Q: What does r²SCAN give for bromellite (BeO)?
A: The energy of formation is -3.01 eV per atom.
Experiment gives it a formation enthalpy of -611 kJ/mol (from combustion enthalpy of the element).

Task: estimate the r2SCAN+rVV10 result for monoclinic BaCaSn₃O₈ (Cm).
Answer: volume 14.9 Å³ per atom

Q: What does LDA give for trigonal Sn₂PtS₃Se₃ (P3m1) (+1.2% uniaxial strain along [0001])?
A: The computed band gap is 0.16 eV.

Task: estimate the PET-OMAD-S (machine-learned potential) result for Mg2Zn2STe2Se (Pm) (remark: without LO-TO splitting).
Answer: top optical phonon 316 cm⁻¹

Q: What does GGA-PBEsol give for hexagonal Ti₂NAs (P6₃/mmc)?
A: The computed band gap is 0.00 eV.

Task: estimate the SevenNet-l3i5 (machine-learned potential) result for SrPbF6 (R-3).
Answer: elastic constant C44 22.23 GPa, Poisson's ratio (Hill average) 0.156, longitudinal speed of sound in a polycrystal 2.510 km/s, transverse speed of sound in a polycrystal 1.603 km/s and elastic Debye temperature 192.9 K

Q: What does HSE give for orthorhombic BaS₂ (Immm) (+3.6% biaxial strain in the (010) plane, other dimensions held)?
A: The lowest optical phonon at the zone centre (negative if imaginary) is 87.73 cm⁻¹.

Task: estimate the GGA-PBEsol result for rhombohedral Ca₄MgSe₅ (R3̄m).
Answer: elastic Debye temperature 336.9 K